Computed values

With r2SCAN ΔSCF on r2SCAN+rVV10 geometries, we obtain for an F atom (in F5W; bonded to W; F-W 1.83 Å; one of 2 alike) of the adsorbed product of the step WF6 → WF5* + F* on bare Ir(111) (coverage 0.98 per nm²) (remark: its lab check passed, but had no case like this; the product may have lower forms) an EB(F 1s) (EF = 0, calibrated to one experimental line) of 684.42 eV.

With r2SCAN ΔSCF on r2SCAN+rVV10 geometries, we obtain for an F atom (bonded to 3 W of the surface) of reacted CF2 (split into CF (on W) and F (on W)) on pristine W(110) (at a coverage of 0.88/nm²) (remark: its lab check passed, but had no case like this; other products may be lower) an EB(F 1s) (EF = 0, calibrated to one experimental line) of 684.87 eV.

With r2SCAN ΔSCF on r2SCAN+rVV10 geometries, we obtain for a surface F atom (bonded to Hf; 0.5 Å below the adsorbate-free surface's top heavy atom) beside intact adsorbed NH3 on fluorinated monoclinic HfO2(-111), with 18.3 F per nm² (coverage 0.76 per nm²) (remark: its lab check passed, but had no case like this; the surface is metastable, as it has a lower form; a bond of the surface opens) a F 1s binding energy (referenced to the vacuum level of the adsorbate-free surface, calibrated to one measured line) of 691.21 eV.

With HSE06 ΔSCF on r2SCAN+rVV10 geometries, we obtain for an F atom (bonded to 2 In of the surface) of reacted F2 (split into 2 × F (on In)) on bare bixbyite In2O3(111) (coverage 0.56 per nm²) (remark: its lab check passed, but had no case like this; other products may be lower) a F 1s binding energy (referenced to the vacuum level of the adsorbate-free surface, calibrated to one measured line) of 688.74 eV.

Calculations on an F atom (bonded to C; one of 2 alike) of intact adsorbed CHF3 on structurally distorted (100)-oriented cubic TaN with a bare surface (at a coverage of 0.65/nm²) with RPBE ΔSCF on r2SCAN+rVV10 geometries (remark: its lab check passed, but had no case like this; the thin slab distorts; the surface is metastable, as it has a lower form; the slab is probably too thin, so it may be 0.4 eV off; the hole is probably overscreened in this small cell) yield an EB(F 1s) (EF = 0, calibrated to one experimental line) of 689.74 eV.

With r2SCAN ΔSCF on r2SCAN+rVV10 geometries, we obtain for an F atom (in F6Mo; bonded to Mo, and to Si of the surface) of reacted MoF6 (split into F5Mo (on Ge) and F (on Si)) on dimerized (100) face of Si₀.₅Ge₀.₅, each dimer carrying OH on its silicon atom and H on its germanium atom, with the OH groups zigzagging from side to side along the row (at a coverage of 0.82/nm²) (remark: its lab check passed, but had no case like this; one random arrangement of the alloy; other products may be lower) a F 1s binding energy (referenced to the vacuum level of the adsorbate-free surface, calibrated to one measured line) of 690.56 eV.

With HSE06 ΔSCF, we obtain for an added F atom (bonded to 1 Si at 1.58 Å; 3.9 Å into the amorphous Si4O5N2 from the interface) at an O vacancy with added F (charge -1; 2.1 Å into the amorphous Si4O5N2 from the interface) in a stack of Si₄O₅N₂/Si(001) stack (remark: atoms' shifts narrowly missed their lab check; one small model of the interface) a F 1s peak position in binding energy (zero at the Si VBM, one-point experimental calibration) of 685.39 eV.

With r2SCAN ΔSCF on r2SCAN+rVV10 geometries, we obtain for an F atom (bonded to C; F-C 1.32 Å; one of 2 alike) of intact adsorbed hexafluoroacetylacetone (enol) on clean MgO(100) (at a coverage of 0.71/nm²) (remark: its lab check passed, but had no case like this; at best metastable, as a reacted form is lower; a bond of the surface opens) a F 1s binding energy (referenced to the vacuum level of the adsorbate-free surface, calibrated to one measured line) of 693.08 eV.